DFT results

EAM (force field) run on TaCuAl10 (space group #148) finished: Hill-averaged shear modulus GH = 23.28 GPa, isotropic Young's modulus in the Voigt–Reuss–Hill (VRH) scheme = 63.84 GPa, c11 = 132.2 GPa, c12 = 77.56 GPa, c13 = 53.68 GPa, c33 = 116.4 GPa
DFT-PBEsol run on CsAgO (space group #139), initial space group I4/m finished: total-energy difference E − E_I4/mmm = -0.01 meV atom⁻¹